{"formula": "SrCa2Zn2Si2", "sg": "No. 166", "case": "neutral antisite Sr on the Ca sublattice (Sr_{Ca}), 28-atom cell", "xc": "PBEsol", "density of states within about 0.4 eV of the Fermi level [states/eV per atom]": 0.478}
{"formula": "IrCoGeO6", "sg": "No. 162", "xc": "r²SCAN", "volume [Å³/atom]": 9.4}
{"formula": "CdIn2S2Se2", "sg": "No. 5", "case": "Al substituting for In (Al_{In}) (site 1 of 2), 1 in 10", "xc": "LDA", "remark": "doubtful: it includes the strain energy of another functional's geometry", "substitution energy [eV]": -1.13}
{"formula": "Zr4N3", "sg": "I4/mmm", "case": "(100) surface, 11.4 Å film", "xc": "HSEsol", "density of states within about 0.2 eV of the Fermi level [states/eV per atom]": 0.365}